Computed values

According to RPBE//rev-vdW-DF2, the reaction Al(C2H5)2(Cp)* → Al(C2H5)2* + (Cp)* on Al-terminated Al3Ti(110) (remark: the barrier may be far too high, as the path may not begin at the reactant's lowest pose; DFT didn't follow the whole path; the reactant is unbound in this method, so this means little) has an E_TS − E_IS, with the adsorbed reactant as initial state of 0.32 eV.
According to r²SCAN, a vacancy of C next to a vacancy of C in 4H-SiC in P63mc (4H polytype, charge -2, on the C site with 4 Si at 1.89 Å) (remark: such values missed their lab check) has a C 1s XPS binding energy shift from the pristine host (initial-state approximation, one atom 3.5 Å away from the defect center) of -0.89 eV, an initial-state C 1s BE shift vs. the perfect crystal (avg. of 2 atoms, 4.0 Å from defect center) of -0.40 eV, a C 1s XPS binding energy shift from the pristine host (initial-state approximation, one atom 4.1 Å away from the defect center) of -0.61 eV and a C 1s XPS binding energy shift from the pristine host (initial-state approximation, one atom 4.6 Å away from the defect center) of -0.35 eV.
According to r²SCAN, Ru interstitial in a-WN (relaxed from the largest voids, site-averaged) (remark: a learned potential made the glass) has an atoms-in-molecules (AIM) charge on Ru at the saddle of the easiest diffusion jump of 0.39 e, a Bader volume of Ru at the transition state of the easiest hop of 15.0 Å^3, an atomic magnetic moment of Ru at the saddle of the minimum-barrier hop of 0.0 μB and a first-neighbor distance of Ru at the saddle of the hop with the lowest activation energy of 1.98 Å.
At the r²SCAN level, a Bi-on-Hf substitution (BiHf) in baddeleyite-type HfO2 (in the q = -1 charge state) shows a net atomic charge from Bader analysis for one Hf atom 3.6 Å from the center of the defect of 2.64 e, a net atomic charge from Bader analysis for one O atom 3.6 Å from the center of the defect of -1.29 e, a net atomic charge from Bader analysis for one Hf atom 3.9 Å from the center of the defect of 2.63 e, a net atomic charge from Bader analysis for one O atom 4.3 Å from the center of the defect of -1.29 e and a net atomic charge from Bader analysis for one O atom 4.5 Å from the center of the defect of -1.35 e.
At the harmonic transition-state theory on optB88-vdW//rev-vdW-DF2 level, CHCHCHCHCCH* dissociation to CHCCHCHCCH* + H* at the (111) surface of molybdenum (remark: the same calculation in rev-vdW-DF2 missed its lab check on barriers) shows a lg(k_fwd/s⁻¹) at 200 °C of 10.9, a lg(k_fwd/s⁻¹) at 300 °C of 11.2, a lg(k_fwd/s⁻¹) at 400 °C of 11.5 and a log10 of the site-normalized backward rate constant in s⁻¹ at unit coverages, 300 °C of 2.0.
According to r²SCAN+rVV10, layered hexagonal (held flat) AlN with B on 8.33% of the cation sites (clamped to the wurtzite phase's (0001) plane at +3% biaxial strain, one quasi-random Al44B4N48 cell) has an average Bader charge per Al atom of 2.52 e, an average Bader charge per B atom of 2.28 e and an average Bader charge per N atom of -2.50 e.
At the r²SCAN level, Rh in Fm-3m (in biaxial tension in (110), equal strains in the plane, free along its normal) (remark: run without spin, though a magnetic state lies lower at the highest stress) shows a strain energy at 0.8% biaxial strain of 3.1 meV/atom, a strain energy at 2% biaxial strain of 18.9 meV/atom, a strain energy at 4% biaxial strain of 71.5 meV/atom, a strain energy at 6% biaxial strain of 151.7 meV/atom and a strain energy at 8% biaxial strain of 253.4 meV/atom.
According to r²SCAN on r²SCAN+rVV10 geometries, one H2 molecule in OSG network (SiCOH) of composition Si32C16O48H32 whose bridging units are 25% CH2 (most stable site in a single supercell, center 2.91 Å from the nearest unperturbed host atom, shortest guest–host distance d(H–H) = 2.79 Å) (remark: not checked against measurements; the glass is a bond-switching model) has a solution energy E_sol (gas-phase reference, negative = bound) of -0.06 eV.
At the ωB97X-D3(BJ) level, gaseous Co(SiH3)⁻ (quartet, anion of: (silyl)cobalt) (remark: a ground state's spin is unsure) shows a ZPE of 0.608 eV, a lowest harmonic vibrational wavenumber of 251 cm-1 and a highest harmonic frequency of 2037 cm-1.
At the r²SCAN level, off-center N on Pt's site in PtAl2 in Fm-3m shows a ΔV_rel, 192-site supercell of -4.6 Å^3, a shortest defect–Al distance of 1.99 Å, a Δr(N), displacement of the defect atom from the site centre of 0.95 Å and a Q_Bader(N), defect atom of -2.46 e.
At the transition-state theory on optB88-vdW//r²SCAN+rVV10 level, the reaction Hf(OtBu)4 → C16H35HfO4* + H* (by C-H scission; Hf(OtBu)4 = tetrakis(tert-butoxo)hafnium) at a full inhibitor layer of acetylacetone (enol) (bound by Hacac → C5H7O2* + ½ H2; 2.7 per nm²) on bare W(110) (1.48 nm² cell, gas at 10 Pa) (remark: not checked against measurements; assumes that the H is carried off; with estimated vibrations) shows a log10(r_net / s⁻¹) per site at 150 °C, competing reactions neglected of -25.4, a log10(r_net / s⁻¹) per site at 250 °C, competing reactions neglected of -22.0 and a log10(r_net / s⁻¹) per site at 350 °C, competing reactions neglected of -19.7.
At the optB88-vdW//rev-vdW-DF2 level, the reaction SiC* → C* + Si* on Al/Ir-terminated IrAl(110) (remark: not checked against measurements) shows a reaction energy with each species adsorbed separately of -0.19 eV.
According to LAK + Landauer transport, S at the Σ11 (113)[1-10] symmetric tilt grain boundary in fcc Cu (substituting for Cu, 1.18 solute atoms per nm²) (remark: the same calculation in r2SCAN missed its lab check on pure metals' clean boundaries; may not be converged) has a solute-induced increase in specific grain boundary resistance of 0.184 fΩ m², a specific resistance of 0.251 fΩ m², an average reflection probability R of 22.1 % and a specific Landauer conductance (per unit area) of 0.8811 ×10¹⁵ S/m².
At the PBE0-D3(BJ)//ωB97X-D3(BJ) level, gaseous Co(tmeda) (name: (tetramethylethylenediamine)cobalt) (remark: not checked against measurements; a ground state's spin is unsure; not a one-electron transition, so may not be a spectrum's first strong band) shows an ionization energy without geometry relaxation of 4.58 eV.
According to r²SCAN+rVV10 on rescaled rev-vdW-DF2 geometries, near-surface O out-diffusion in Nb(110) (absorbed O (up to 2.15 Å deep) to adsorbed, each in its lowest-energy site, 1.6 atoms/nm²) has an overall activation energy (no ZPE) of 0.36 eV.
At the RPBE//PBE0-D3(BJ) level, the gas-phase reaction Ir(MeCp)(chd) → IrH(chd) + cyclo[C(CH2)CHCHCHCH] (chd: 1,3-cyclohexadiene) (remark: the same calculation in ωB97M-V missed its lab check on main-group barriers; the saddle lies below the separated products; a bond opens before this saddle, over an unknown barrier) shows a ΔH‡(298 K), single step of 171.4 kJ mol⁻¹.